| compound | symmetry | case | functional | remark | E_f [eV] |
|---|---|---|---|---|---|
| La3ZnO | Imma | point defect V_La^0 (13-fold site), 30-atom host supercell, chemical potentials taken from the elemental phases | TM | doubtful: it includes the strain energy of another functional's geometry | 1.69 |